Crystal; Symmetry; System; Theory; Remark; Result
a single Al adatom on Al(111) with Si in a quarter of its top layer; -; -; transition-state theory on PBEsol with r2SCAN+rVV10's prefactor; "not checked against measurements; the added element's arrangement is assumed"; "hop frequency per pathway in the easiest direction at 25 °C 2.3e+07 s⁻¹; hop frequency per pathway in the easiest direction at 100 °C 2.5e+08 s⁻¹; hop frequency per pathway in the easiest direction at 250 °C 3.9e+09 s⁻¹; hop frequency per pathway in the easiest direction at 400 °C 1.8e+10 s⁻¹"
amorphous InGaZnO4 of low density (5.53 g/cm³); -; "Ga atom (bonded to 4 O; 3.14 Å from the defect) at an O vacancy holding two H (charge +2; as one H on metal and a hydroxyl; the missing O was bonded to 1 In and 2 Ga; nearest metals Ga at 1.7 Å, In at 2.2 Å, Ga at 2.5 Å, Zn at 3.0 Å and Ga at 3.5 Å)"; LAK on r2SCAN geometries; "such values missed their lab check; a learned potential made the glass"; gallium-71 quadrupolar coupling C_Q -13.0 MHz
amorphous In2O3; -; O atom (bonded to 3 In at 2.10 to 2.13 Å), defect-free, quenched sample 1; HSE06 on r2SCAN geometries; "such values missed their lab check; a learned potential made the glass"; ¹⁷O quadrupolar coupling constant C_Q 4.54 MHz
gaseous Ti(NCO)(OMe)3; -; name: (isocyanato)trimethoxotitanium; ωB97X-D3(BJ); -; "stockholder (Hirshfeld) charge on Ti 0.69 e; Hirshfeld charge on the isocyanato ligand -0.32 e; Hirshfeld charge summed over the atoms of a single methoxo ligand -0.12 e"
titanium monosilicide; #62; V_Si–B complex; r2SCAN; not checked against measurements; "log10 of the vacancy concentration per host atom required to trap 50% of the B at 100 °C -51.3; log10 of the vacancy concentration per host atom required to trap 50% of the B at 400 °C -28.8; log10 of the vacancy concentration per host atom required to trap 50% of the B at 800 °C -18.3"
substitutional N at the Ni site 2.1 Å below the Al/Ni-terminated NiAl(110) surface; -; relaxed N position: off-site; r2SCAN+rVV10 on rescaled rev-vdW-DF2 geometries; "the same calculation in rev-vdW-DF2 missed its lab check on pure metals; metastable, as the impurity lies lower away from the site"; "N_Ni defect formation energy with chemical potentials from gas-phase NH₃ minus 3/2 H₂ for N and the ferromagnetic elemental solid for Ni 2.39 eV; segregation energy ΔE_seg referenced to a like site 4.2 Å beneath the surface (negative values favour this site) 0.03 eV"
vapor-phase Mo(C₆H₆)₂ splitting into neutral Mo(C₆H₆) and C₆H₆ fragments; -; -; B2GP-PLYP-D3(BJ)//ωB97X-D3(BJ); not checked against measurements; dissociation energy at 0 K 3.78 eV
SiF(OSiH₃)⁺ formation from gas-phase SiF₂(OSiH₃) (e⁻ + SiF₂(OSiH₃) → SiF(OSiH₃)⁺ + F + 2e⁻); -; -; r2SCAN-D4//ωB97X-D3(BJ); not checked against measurements; thermochemical threshold at 0 K 14.05 eV
amorphous phase of In-Ga-Zn-O with 1:1:2 cation stoichiometry; -; "O atom (bonded to 1 In, 1 Ga and 1 Zn; 3.86 Å from the defect) at interstitial H (charge +1; as a hydroxyl; nearest metals Ga at 2.4 Å, Zn at 2.5 Å, Ga at 3.2 Å, In at 3.3 Å and In at 3.6 Å)"; HSE06 on r2SCAN geometries; "such values missed their lab check; a learned potential made the glass"; ¹⁷O quadrupolar coupling constant C_Q 5.38 MHz
amorphous phase of In-Ga-Zn-O with 2:2:1 cation stoichiometry; -; "In atom (bonded to 5 O; to 6 O without the defect; 3.60 Å from the defect) at interstitial H (charge +1; as a hydroxyl; nearest metals In at 2.4 Å, In at 2.6 Å, Ga at 2.7 Å, In at 3.1 Å and In at 3.3 Å)"; r2SCAN; "not checked against measurements; a learned potential made the glass; includes a lasting rearrangement of the glass; without the cell's charged background, about 0.2 eV higher per unit of positive charge; with the core hole its sign may differ"; "In 1s XPS binding energy shift (initial-state approximation) referenced to the mean of all In sites in the defect-free film 0.21 eV; defect-induced initial-state shift in the In 1s binding energy of the same atom 0.10 eV"
gas-phase dissociative ionization e⁻ + BF3(PMe3) → BF2(PMe3) + F⁺ + 2 e⁻; -; -; B2GP-PLYP-D3(BJ)//ωB97X-D3(BJ); not checked against measurements; thermochemical threshold at 0 K 24.28 eV
B-doped rocksalt AlN with 6.25% of the cation sites substituted; -; unstressed, disorder represented by a single Al₄₅B₃N₄₈ quasirandom cell; r2SCAN+rVV10; -; "Al effective coordination number 5.8; average first-shell bond length of Al 2.013 angstrom; B effective coordination number 3.0; average first-shell bond length of B 1.501 angstrom; N effective coordination number 4.9; average first-shell bond length of N 1.915 angstrom"